First-principles data

ωB97M-V/C-PCM//B3LYP-D4 gives the aqueous cleavage of the Hf-O bond of Hf(OH)3-OTi(OH)3 (a cluster model of doped or mixed HfO2) by HF with H3O⁺ (with 3 extra waters treated explicitly, 1 mol L⁻¹ preassembled etchant, metal first coordinates the incoming group) (remark: this method missed its lab check; no saddle was found, so a constrained structure stands in for it; includes the metal's uptake of water; the metal may hold too few waters; forms with a further bridge, which can be much lower, were left out) a ΔG(separated reactants → Hf-O cleavage TS3) at 25 °C of -61.2 kJ mol⁻¹.
r2SCAN+rVV10 gives Si₀.₅Ge₀.₅(100) with OH on each dimer's Si and H on its Ge, on alternate sides of the row, with adsorbed SiH₄ (adsorbed as the whole molecule, 0.82 per square nanometre) (remark: one random arrangement of the alloy) a shortest adsorbate-surface Si(ads)···O(surf) contact (non-bonded) of 2.92 Å and a largest Si-H bond length change upon adsorption of 0.016 Å.
PBE0-D3(BJ)/SMD//B3LYP-D4 gives borosilicate glass Si-O scission by OH⁻ (aqueous, cluster model Si(OH)₃-OB(OH)₂) (3 additional explicit water molecules, 1 M etchant, associative mechanism) (remark: this method missed its lab check) a Gibbs free energy of activation ΔG‡ at 25 °C for the greatest climb from the reactants or any previously reached minimum of 60.1 kJ mol⁻¹ and a lg(k/s⁻¹) per bond from Eyring theory at 25 °C and c(etchant) = 1 mol/L of 2.3.
GGA-PBEsol gives the Ge–vacancy pair moving on the Si sublattice in fluorite-type NiSi₂ (path: the lowest for long-range travel) (remark: not checked against measurements) a migration barrier at a hydrostatic volumetric strain of -1.5% of 1.320 eV, a migration barrier at a hydrostatic volumetric strain of +1.5% of 1.247 eV, an E_m at -2% biaxial (001) in-plane strain, most favourable orientation of 1.272 eV, an E_m at +2% biaxial (001) in-plane strain, most favourable orientation of 1.227 eV, a migration energy at -1% strain under uniaxial stress along [100], most favorable orientation of 1.286 eV and a migration energy at +1% strain under uniaxial stress along [100], most favorable orientation of 1.272 eV.
ωB97M-V//ωB97X-D3(BJ) predicts that gaseous Mo(iPrCp) (name: (isopropylcyclopentadienyl)molybdenum) has a spin degeneracy of the electronic ground state of 6.
HSE06 on r2SCAN geometries gives a Zn atom (bonded to 4 O; 2.92 Å from the defect) at an O vacancy (charge 0; the missing O was bonded to 1 In, 1 Ga and 2 Zn; nearest metals Ga at 1.7 Å, In at 1.8 Å, Zn at 1.9 Å, Zn at 2.8 Å and Zn at 2.9 Å) in amorphous InGaZnO_x (In/Ga/Zn molar ratio 5/1/6) (remark: such values missed their lab check; a learned potential made the glass) a zinc-67 quadrupolar coupling C_Q of 23.0 MHz.
ωB97M-V//ωB97X-D3(BJ) predicts that gaseous ZrCl3(StBu) (name: (tert-butanethiolato)trichlorozirconium) has a Zr 4d weight in the excess-electron MO of the relaxed anion of 73 %, a Cl 3p weight in the excess-electron MO of the relaxed anion of 11 %, an added-electron orbital character not attributable to occupied free-atom shells (geometry-optimized anion) of 10 % and an rms radius of the anion orbital holding the extra electron after geometry relaxation of 1.7 Å.
transition-state theory on ωB97M-V//r2SCAN+rVV10 gives the reaction Ru(tmm)(CO)3 → Ru(tmm)(CO)2* + CO (Ru(tmm)(CO)3 = tricarbonyl(trimethylenemethane)ruthenium) at a full inhibitor layer of CF3COOH (bound by CF3COOH + NH2* → C2O2F3* + NH3; 3.4 per nm²) on amorphous Si₃N₄ with surface densities of 4.3 NH₂ and 4.3 NH per nm² (10 Pa gas pressure, 1.16 nm² cell) (remark: not checked against measurements; its edge-sharing tetrahedra may be unusually reactive; one patch of a glass that a learned potential made; the slab has a lower form; with estimated vibrations) a base-10 logarithm of the per-site net rate in s⁻¹ at 150 °C, assuming no competing reactions of -17.3, a base-10 logarithm of the per-site net rate in s⁻¹ at 250 °C, assuming no competing reactions of -14.0 and a base-10 logarithm of the per-site net rate in s⁻¹ at 350 °C, assuming no competing reactions of -11.8.
ωB97M-V/C-PCM//B3LYP-D4 with no outer waters and a literature proton hydration energy predicts that the dissociation of aqueous [NbO(H₃SiO₄)(OH)₂(H₂O)₂] into H⁺ and [NbO(H₃SiO₄)(OH)₃(H₂O)]⁻ (ligand, in any protonation state: silicate) (remark: the same calculation in ωB97M-V/SMD missed its lab check) has a negative base-10 logarithm of the acid dissociation constant at 25 °C of 5.8.
r²SCAN predicts that m-phase HfO₂ (P21/c) containing aluminum at 6.25% and niobium at 6.25% of all cations (zero pressure, one Hf₂₈Al₂Nb₂O₆₄ SQS) (remark: not checked against measurements) has a shortest edge length of the pseudo-cubic unit cell of 5.086 Å, an intermediate-length cell edge in the pseudocubic setting of 5.125 Å and a longest cell edge in the pseudocubic setting of 5.298 Å.
LAK on r2SCAN geometries gives an O atom (bonded to 3 In; 3.09 Å from the defect) at an O vacancy (charge 0; the missing O was bonded to 1 In and 2 Ga; nearest metals Ga at 2.0 Å, In at 2.1 Å, Ga at 2.3 Å, In at 2.4 Å and In at 3.2 Å) in amorphous indium gallium oxide with an atomic In:Ga ratio of 2:1 (remark: such values missed their lab check; a learned potential made the glass) a ¹⁷O quadrupolar coupling constant C_Q of 3.91 MHz.
r2SCAN ΔSCF on r2SCAN+rVV10 geometries gives a C atom (in C3H9Si; bonded to 3 H and Si; one of 2 alike) of reacted SiMe3Cl (split into C3H9Si (on Si and Ti) and Cl (on Ti)) on pristine (001) facet of C54-type TiSi₂ (surface coverage 0.64 nm⁻²) (remark: not checked against measurements; the thin slab distorts; the surface is metastable, as it has a lower form; other products may be lower) a ΔBE(C 1s) vs. C bonded to 3 H and Si in Me3SiCl(g) after adding Φ of the adsorbate-free surface of -1.97 eV, an initial-state part of the C 1s shift (relative to C bonded to 3 H and Si in gaseous SiMe3Cl, after adding the adsorbate-free surface's work function) of 0.07 eV and a final-state (screening) part of the C 1s shift (relative to C bonded to 3 H and Si in gaseous SiMe3Cl, after adding the adsorbate-free surface's work function) of -2.04 eV.
HISS predicts that a Si vacancy (V(Si)) in Si₂N₂O (Cmc2₁) (overall spin moment 0 μB when the defect charge is 0, 1 μB when it is -1, metastable arrangement when it is 0) (remark: a lower electronic state was found; one charge is never the lowest (negative U); such values missed their lab check) has an E_em for electron capture at q = 0 (vertical, if radiative) of 3.19 eV and a vertical photoionization energy for hole emission from charge state 0 of 4.24 eV.
PBE0-D3(BJ) predicts that the gas-phase reaction GaCl2(O2CH) → GaHCl2 + CO2 has a transition-state imaginary wavenumber (magnitude) of 540 cm-1, a d(C-H) of the breaking bond in the transition state of 1.507 Å, a d(Ga-O) of the breaking bond in the transition state of 2.013 Å and a r‡(Ga···H), forming of 1.696 Å.
optB88-vdW//rev-vdW-DF2 gives the elementary step BH₂Cl* + * → BH₂* + Cl* on Ru(0001) (remark: the same calculation in rev-vdW-DF2 missed its lab check) a reaction barrier measured from the adsorbed reactant of 0.29 eV and an apparent activation energy relative to the gas-phase reactant of -2.14 eV.
HSE06 on r2SCAN+rVV10 geometries gives wz-Al₀.₆₇Sc₀.₃₃N with a cation-site La concentration of 12.5% (zero stress, single Al₂₆Sc₁₆La₆N₄₈ SQS, homogeneous polarization switching via the nonpolar h-BN-like phase) (remark: not checked against measurements) an energy barrier to polarisation reversal, ΔE_b of 136.7 meV per formula unit.
LAK on r2SCAN geometries gives an O atom (bonded to 1 Ga and 2 Zn at 1.86 to 2.00 Å) in InGaZnO₄ (amorphous, low density, 5.53 g/cm³) (non-defective cell, melt-quench realization 5) (remark: such values missed their lab check; a learned potential made the glass) a ¹⁷O quadrupolar coupling constant C_Q of 2.96 MHz.
CCSD(T)//PBE0-D3(BJ) predicts that the gas-phase reaction Sc(OiPr)3 → Sc(OH)(OiPr)2 + propene (remark: not checked against measurements) has an enthalpy of reaction at 298 K of 64.3 kJ mol⁻¹.
binary-encounter-Bethe (BEB) theory on Hartree-Fock orbitals with an ωB97M-V threshold gives gaseous TeI2 (name: tellurium diiodide) (remark: not checked against measurements) a maximum total electron ionization cross section σ_max of 15.6 Å² and an electron energy at the peak of the ionisation cross section of 52 eV.
transition-state theory on r2SCAN+rVV10 gives tetrakis(dimethylamido)hafnium adsorbed on a full inhibitor layer of butanethiol (bound by BuSH → C4H9S* + ½ H2; 5.4 per nm²) on bare Pt(111) (1.67 nm² cell, gas at 10 Pa) (remark: not checked against measurements; with estimated vibrations) a log10 of the fractional coverage of physisorbed or chemisorbed intact molecules in equilibrium with the gas at 250 °C, not counting reactions of -10.1.
rev-vdW-DF2 gives ring-C5 adsorbed on Ir(111) (ring-C5: a ring of bare carbon atoms) (remark: this method missed its lab check) a formation energy with CH₄(g) and H₂(g) as reference states of 10.21 eV.
r²SCAN predicts that Si (Fd-3m) (compressive loading in the [110] direction, uniaxial stress state) has a stored elastic energy at 12% strain in compression of 182.1 meV atom⁻¹, a stored elastic energy at 14% strain in compression of 245.7 meV atom⁻¹, a stored elastic energy at 15% strain in compression of 278.7 meV atom⁻¹ and a stored elastic energy at 16% strain in compression of 311.2 meV atom⁻¹.
r2SCAN+rVV10 predicts that the reaction Si-O + H2S → Si-SH + H-O of one molecule with one Si-O bond in SiO₂ (amorphous) (at a typical Si–O–Si linkage of 142°, breaking bond 1.62 Å, target Si bonded to 4 O, leaving O to 2 Si) (remark: a learned potential made the glass) has a zero-point correction ΔE_ZPE for the intact molecule adjacent to the bond before reaction (vs. isolated molecule and pristine glass) of 0.07 eV, a ZPE correction to the TS energy (relative to the gas-phase molecule and the empty glass) of 0.02 eV and a zero-point energy correction to the reaction energy (relative to the free gas and the empty glass) of 0.14 eV.
LAK + Landauer transport gives interstitial B at the Σ11 (113)[1-10] symmetric tilt grain boundary in L12 Al3Sc (solute coverage of 0.9 nm⁻²) (remark: the same calculation in r2SCAN missed its lab check on pure metals' clean boundaries; may not be converged) a solute contribution to the specific grain boundary resistance of -0.23 fΩ m², a specific resistance of 1.54 fΩ m², a mean probability of electron backscattering at the interface of 46.8 % and a Landauer conductance per unit area of 0.3039 ×10¹⁵ S/m².
CCSD(T)//ωB97X-D3(BJ) gives the exchange reaction Ga(CH₃)₃(g) + Al(C₂H₅)₃(g) → Ga(C₂H₅)(CH₃)₂(g) + Al(C₂H₅)₂(CH₃)(g) (remark: not checked against measurements) a ΔH_rxn at 298 K of -5.0 kJ mol⁻¹.
PBE0-D3(BJ) predicts that the gas-phase reaction W(O)H4 → W(O)H3 + H has a r(W-H), leaving ligand, reactant geometry of 1.764 Å, a total Wiberg-Mayer bond order to the leaving ligand of 0.73, a relaxed bond stiffness (inverse compliance) of the bond being cleaved of 205 N/m, a Bader charge of the leaving ligand in the reactant of -0.47 e and a bond snapping energy (electronic, unrelaxed fragments) of 354 kJ mol⁻¹.
HSE06 on r2SCAN+rVV10 geometries predicts that aluminum-doped Hf₀.₅Zr₀.₅O₂ in the polar Pca2_1 phase, Al on 6.25% of cation sites with compensating V_O on 1.56% of O sites (film constrained in plane to the (001) net of the polar phase, biaxially strained by -2%, own lowest-energy orientation, alloy modeled by one Hf₁₅Zr₁₅Al₂O₆₃ SQS) (remark: not checked against measurements) has a ΔE relative to the polar Pca2_1 film of -23.4 meV per formula unit.
PBE0-D3(BJ)//ωB97X-D3(BJ) gives the gas-phase dissociative ionization e⁻ + InMe2(OMe) → InMe(OMe) + CH3⁺ + 2 e⁻ (remark: not checked against measurements) a reaction threshold energy from thermochemistry at 0 K of 12.51 eV.
r2SCAN-D4//ωB97X-D3(BJ) gives the gas-phase ion-pair formation e⁻ + Si(NMe2)3(NEtMe) → Si(NMe2)2(NEtMe)⁺ + NMe2⁻ + e⁻ (remark: not checked against measurements) a reaction threshold energy from thermochemistry at 0 K of 8.39 eV.
DD-r2SCAN predicts that the O–O complex (O(N)–O(N)) in BN (F-43m) (ground-state configuration in each charge state) (remark: not checked against measurements) has a relaxation volume in charge state 0 of 4.0 Å³, a (dE_f/dε_∥)_min over orientations, (001) biaxial strain, tension positive, q = 0 of -254 meV/%, a largest (most positive or least negative) strain derivative of the formation energy among defect orientations, (001) biaxial tension, q = 0 of 24 meV/%, a strain derivative of the defect formation energy for uniaxial stress along [110] (tensile strain positive), charge state 0, minimum over defect orientations of -309 meV/% and a dE_f/dε for uniaxial stress ∥ [110] (ε > 0 in tension, q = 0, max. over orientations) of 53 meV/%.
B2GP-PLYP-D3(BJ)//ωB97X-D3(BJ) gives the gas-phase dissociative electron attachment e⁻ + MoBr2(CO)2 → MoBr(CO)2⁻ + Br (remark: not checked against measurements) a reaction threshold energy from thermochemistry at 0 K of 0.82 eV.
optB88-vdW//rev-vdW-DF2 predicts that the elementary step CH₂OH* + * → HCHO* + H* on Cu(111) (remark: not checked against measurements) has a reaction energy for separately adsorbed reactants and products of -0.03 eV.